Task: estimate the r²SCAN+rVV10 result for the reaction Sn-O + NH3 → Sn-NH2 + H-O of one molecule with one Sn-O bond in amorphous phase of SnO2 (at one 2.12 Å bond picked as typical, with the attacked Sn bonded to 6 O, and the leaving O to 4 Sn at angles of 95°, 100° and 117° to the bond, with the molecule beside it, before it reacts) (remark: a learned potential made the glass; other bonds change too).
Answer: q_Bader(attacked Sn) 2.54 e, leaving O Bader charge -1.26 e, atoms-in-molecules (AIM) net charge of the molecule's nitrogen -1.32 e and net atomic charge of the transferred H from Bader analysis 0.50 e

Q: What does r²SCAN+rVV10 give for the reaction Sn-O + H2O → Sn-OH + H-O of one molecule with one Sn-O bond in amorphous phase of ZnSnO3 (at one 2.15 Å bond picked for a low transition state, with the attacked Sn bonded to 6 O, and the leaving O to 2 Sn and 1 Zn at angles of 102° and 103° to the bond, at the transition state) (remark: a learned potential made the glass; other bonds change too; the attacked bond doesn't fully break)?
A: The q_Bader(attacked Sn) is 2.52 e, the leaving O Bader charge is -1.30 e, the atoms-in-molecules (AIM) net charge of the molecule's oxygen is -1.30 e and the net atomic charge of the transferred H from Bader analysis is 0.64 e.